hybrid DFT (HSE06) predicts that substitutional N on the O site in InGaZnO$_{4}$ (P2/m) (Ga and Zn ordered in rows, charge 0, spin 1/2, on the O site with 2 Ga and 2 Zn at a mean 2.03 Å, about Cs symmetry, nucleus: N with 2 Ga at 1.92 Å and 1 Zn at 1.98 Å, part of the defect and with the most spin) has an isotropic hyperfine parameter A$_{iso}$ of ¹⁴N of 31.1 MHz, a nitrogen-14 anisotropic hyperfine parameter (A∥ − a)/2 of 39.1 MHz, a ¹⁴N quadrupole coupling constant e²qQ/h of 4.54 MHz, an EFG asymmetry parameter η of 0.26, a N↑ − N↓ in the atom's Voronoi cell of 0.843 electrons and a PAW-sphere s spin population of the atom of 0.022 electrons.
r2SCAN on HSE06 geometries predicts that substitutional B on the Si site neighboring substitutional N on the O site in quartz (SiO$_{2}$) (P3$_{2}$21) (charge -1, spin 1/2, about C1 symmetry, nucleus: N with 1 B at 1.53 Å and 1 Si at 1.69 Å, part of the defect and with the most spin) (remark: in a test radical the isotropic part was over 25% off the all-electron value) has an isotropic hyperfine parameter A$_{iso}$ of ¹⁴N of 51.1 MHz and a nitrogen-14 anisotropic hyperfine parameter (A∥ − a)/2 of 40.0 MHz.
hybrid DFT (HSE06) gives a vacancy on the N sublattice in beta-Si$_{3}$N$_{4}$ (charge 0, spin 1/2, on the N site with 3 Si at a mean 1.73 Å, about Cs symmetry, nucleus: N with 3 Si at 1.73 Å, 4.37 Å from the atom with the most spin, mean of 2 alike) an isotropic hyperfine parameter A$_{iso}$ of ¹⁴N of 2.15 MHz, a nitrogen-14 anisotropic hyperfine parameter (A∥ − a)/2 of 0.26 MHz, a ¹⁴N quadrupole coupling constant e²qQ/h of -2.35 MHz, an EFG asymmetry parameter η of 0.11, a N↑ − N↓ in the atom's Voronoi cell of 0.005 electrons and a PAW-sphere s spin population of the atom of 0.001 electrons.
hybrid DFT (HSE06) predicts that a vacancy on the N sublattice in Si$_{2}$N$_{2}$O (Cmc2$_{1}$) (charge -2, spin 1/2, about C1 symmetry, nucleus: N with 3 Si at 1.68 to 1.88 Å, 1.88 Å from the atom with the most spin) has an isotropic hyperfine parameter A$_{iso}$ of ¹⁴N of 39.7 MHz, a nitrogen-14 anisotropic hyperfine parameter (A∥ − a)/2 of 1.72 MHz, a ¹⁴N quadrupole coupling constant e²qQ/h of -1.93 MHz, an EFG asymmetry parameter η of 0.40, a N↑ − N↓ in the atom's Voronoi cell of 0.050 electrons and a PAW-sphere s spin population of the atom of 0.012 electrons.
PBEsol on HSE06 geometries gives a vacancy of N in BN (F-43m) (charge +2, spin 1/2, about Td symmetry, nucleus: N with 4 B at 1.54 to 1.57 Å, 3.78 Å from the atom with the most spin, mean of 12 alike) an isotropic hyperfine parameter A$_{iso}$ of ¹⁴N of 1.13 MHz, a nitrogen-14 anisotropic hyperfine parameter (A∥ − a)/2 of 0.17 MHz, a ¹⁴N quadrupole coupling constant e²qQ/h of 0.13 MHz and a N↑ − N↓ in the atom's Voronoi cell of 0.003 electrons.
PBEsol on HSE06 geometries predicts that substitutional N on the O site neighboring substitutional N on the O site in cubic In$_{2}$O$_{3}$ (charge +1, spin 1/2, about C2 symmetry, nucleus: N with 1 N at 1.40 Å and 3 In at 2.22 to 2.30 Å, part of the defect and with the most spin, mean of 2 alike) has an isotropic hyperfine parameter A$_{iso}$ of ¹⁴N of 11.6 MHz, a nitrogen-14 anisotropic hyperfine parameter (A∥ − a)/2 of 20.4 MHz, a ¹⁴N quadrupole coupling constant e²qQ/h of -3.57 MHz and a N↑ − N↓ in the atom's Voronoi cell of 0.407 electrons.
PBEsol on HSE06 geometries predicts that a N-vacancy complex in diamond cubic Si (Fd-3m) (charge 0, spin 1/2, about Cs symmetry, nucleus: N with 3 Si at 1.83 Å, part of the defect, 4.41 Å from the atom with the most spin) has an isotropic hyperfine parameter A$_{iso}$ of ¹⁴N of 1.24 MHz, a nitrogen-14 anisotropic hyperfine parameter (A∥ − a)/2 of 0.32 MHz, a ¹⁴N quadrupole coupling constant e²qQ/h of -3.06 MHz and a N↑ − N↓ in the atom's Voronoi cell of 0.007 electrons.
DD-PBE0 on HSE06 geometries predicts that Ge on N's site in wurtzite GaN (P63mc) (charge +1, spin 1, about C3v symmetry, nucleus: N with 4 Ga at 1.92 to 1.97 Å, 3.24 Å from the atom with the most spin, mean of 6 alike) has an isotropic hyperfine parameter A$_{iso}$ of ¹⁴N of 6.04 MHz, a nitrogen-14 anisotropic hyperfine parameter (A∥ − a)/2 of 2.24 MHz, a ¹⁴N quadrupole coupling constant e²qQ/h of 0.37 MHz and a N↑ − N↓ in the atom's Voronoi cell of 0.085 electrons.
hybrid DFT (HSE06) gives substitutional N on the O site in theta-Al$_{2}$O$_{3}$ (C2/m) (charge 0, spin 1/2, on the O site with 3 Al at a mean 1.79 Å, about Cs symmetry, nucleus: N with 3 Al at 1.82 to 1.91 Å, part of the defect and with the most spin) an isotropic hyperfine parameter A$_{iso}$ of ¹⁴N of 24.0 MHz, a nitrogen-14 anisotropic hyperfine parameter (A∥ − a)/2 of 39.8 MHz, a ¹⁴N quadrupole coupling constant e²qQ/h of 5.63 MHz, an EFG asymmetry parameter η of 0.10, a N↑ − N↓ in the atom's Voronoi cell of 0.853 electrons and a PAW-sphere s spin population of the atom of 0.019 electrons.
PBEsol on HSE06 geometries gives an Al-on-N antisite in wurtzite AlN (charge +1, spin 3/2, about C3v symmetry, nucleus: N with 4 Al at 1.86 to 1.91 Å, 3.19 Å from the atom with the most spin, mean of 6 alike) an isotropic hyperfine parameter A$_{iso}$ of ¹⁴N of 4.86 MHz, a nitrogen-14 anisotropic hyperfine parameter (A∥ − a)/2 of 1.05 MHz and a N↑ − N↓ in the atom's Voronoi cell of 0.064 electrons.